Calculated properties

[BSE on r2SCAN] Cu2MgSiS4 (I-42m, no. 121): S K-edge linear dichroism = 0.06 Mb, BSE depth of the lowest-energy S K-edge XAS peak below the CBM = -0.8 eV
[r2SCAN] FeSiB (Cmcm, no. 63), spin polarisation off: D_calc = 5.66 g/cm^3, cohesive energy E_c = 5.03 eV/atom, total density of states (TDOS) at E_F = 0.551 per eV per atom
[r2SCAN] LiLa2Ni4Ge3 (P-4m2): volume per atom = 17 Å³ per atom
[r2SCAN+U] NaV3O7 (Pmmn, no. 59): magnetic moment per atom = 0.0 μB per atom